Computed values

compound	symmetry	case	method	result
(100)-oriented Hg2O3Zn surface	Cmc2_1, No. 36	d_slab = 15.8 Å	HISS	electron affinity 4.89 eV
CoHf2Sn	P2_1/m, No. 11	-	PET-OMat-S (machine-learned potential)	volume 19.5 Å³/atom